[AM05] trigonal scandium gallium aluminum nitride ScGa2Al3N6 (No. 156), V_N^× defect (site 2 of 6), 36 atoms per supercell: total magnetization of the cell = 1.001 Bohr magnetons, maximum local spin moment = 0.171 Bohr magnetons
[N12] β-TaNO, Cr_Ta defect, 1 of 8 replaced: total magnetization of the cell = 1 Bohr magnetons, maximum local spin moment = 1.133 Bohr magnetons
[EV93] rhombohedral lanthanum lead titanium oxide La2PbTiO6 (No. 146), Bi_Pb defect, 1 of 4 replaced: total magnetization of the cell = 0.993 Bohr magnetons, maximum local spin moment = 0.361 Bohr magnetons
[r2SCAN meta-GGA] cubic lutetium aluminum oxide Lu3Al5O12 (No. 230), Ti_Lu defect, 1 of 12 replaced: total magnetization of the cell = 1 Bohr magnetons, maximum local spin moment = 0.831 Bohr magnetons
[r²SCAN+rVV10] kesterite-type Cu2ZnSnS4, Cr_Zn defect, 1 of 4 replaced: total magnetization of the cell = 4 Bohr magnetons, maximum local spin moment = 3.507 Bohr magnetons
[DFT (PBEsol)] rhombohedral lithium tantalum oxide Li7TaO6 (No. 146), Ge_Li defect (site 1 of 3), 1 of 14 replaced: total magnetization of the cell = 1.001 Bohr magnetons
[OFR2] orthorhombic calcium manganese oxide Ca3Mn2O7 (No. 36), Re_Mn defect, 1 of 8 replaced (remark: not the ground state): total magnetization of the cell = 22 Bohr magnetons, maximum local spin moment = 2.960 Bohr magnetons
[DFT-LDA] monoclinic CdZn5SSe5 (No. 8), V_Zn^× defect (site 5 of 5), 36 atoms per supercell: total magnetization of the cell = 0.002 Bohr magnetons, maximum local spin moment = 0.000 Bohr magnetons
[DFT (PBEsol)] trigonal Ca2AsI (No. 156), Sn_As defect, with 11.1% tin: total magnetization of the cell = 0.998 Bohr magnetons, maximum local spin moment = 0.254 Bohr magnetons
[DFT (PBEsol)] tetragonal potassium magnesium tin telluride K2MgSnTe4 (No. 121), V_Mg^× defect, 32 atoms per supercell (remark: doubtful): total magnetization of the cell = 0.155 Bohr magnetons, maximum local spin moment = 0.013 Bohr magnetons
[optB88-vdW] orthorhombic silver vanadium telluride Ag3VTe4 (No. 31), I_Te defect (site 3 of 3), 1 of 16 replaced: total magnetization of the cell = 1 Bohr magnetons, maximum local spin moment = 1.394 Bohr magnetons
[BEEF-vdW] cubic barium zirconium titanium oxide Ba2ZrTiO6 (No. 225), vanadium-on-titanium substitution, 1 of 4 replaced: total magnetization of the cell = 0.998 Bohr magnetons, maximum local spin moment = 0.885 Bohr magnetons
[DFT (PBEsol)] cubic sodium strontium arsenide NaSrAs (No. 216), Li_i^× defect, 24 atoms per supercell (remark: doubtful): total magnetization of the cell = 0.333 Bohr magnetons, maximum local spin moment = 0.034 Bohr magnetons
[rSCAN] monoclinic indium aluminum nitride In3Al5N8 (No. 8), Mg_Al defect (site 4 of 5), 1 of 10 replaced (remark: doubtful): total magnetization of the cell = 0.331 Bohr magnetons, maximum local spin moment = 0.086 Bohr magnetons
[r2SCAN meta-GGA] melilite-type K2CoV2O7, Va_O^× defect (next to 1 Co and 1 V), 24 atoms per supercell: total magnetization of the cell = 6 Bohr magnetons, maximum local spin moment = 2.535 Bohr magnetons
[HSE06 hybrid DFT] Sr2FeAlO6 (P4/mmm), neutral O vacancy (next to 1 Al and 1 Fe), 40-atom cell (remark: doubtful): total magnetization of the cell = 15.07 Bohr magnetons
[PBEsol+D3] Ga2SeTe2 (Cc), P substituting for Se, 1 in 6: total magnetization of the cell = 0.999 Bohr magnetons, maximum local spin moment = 0.267 Bohr magnetons
[DFT-LDA] tetragonal strontium yttrium fluoride SrY2F8 (No. 123), O_F defect, 1 of 24 replaced: total magnetization of the cell = 1 Bohr magnetons, maximum local spin moment = 0.843 Bohr magnetons
[r2SCAN meta-GGA] 4H-ZnS (P63mc), V substituting for Zn (site 2 of 2), 1 in 16: total magnetization of the cell = 3 Bohr magnetons, maximum local spin moment = 2.390 Bohr magnetons
[r2SCAN meta-GGA] wolframite-type MgMoO4, Bi_Mo defect, 1 of 4 replaced: total magnetization of the cell = 1 Bohr magnetons, maximum local spin moment = 0.309 Bohr magnetons
[rVV10] monoclinic zirconium titanium sulfide ZrTiS4 (No. 12), Br_S defect (next to 2 Ti and 1 Zr), 1 of 24 replaced (remark: doubtful): total magnetization of the cell = 0.416 Bohr magnetons, maximum local spin moment = 0.107 Bohr magnetons
[DFT (PBEsol)] CuAlCl4 (I-4), Zn substituting for Cu, 20% Zn: total magnetization of the cell = 1 Bohr magnetons, maximum local spin moment = 0.401 Bohr magnetons
[rMS-RPBEl] cubic Si8C7Ge (No. 216), P_C defect (site 2 of 2), 1 of 28 replaced (remark: doubtful: the moment doesn't fit the electron count, so bands are partly filled on this k-mesh): total magnetization of the cell = 0.750 Bohr magnetons, maximum local spin moment = 0.006 Bohr magnetons
[DFT-LDA] monoclinic CdZn4SeTe4 (No. 8), Sb_Cd defect, 1 of 5 replaced: total magnetization of the cell = 0.976 Bohr magnetons, maximum local spin moment = 0.619 Bohr magnetons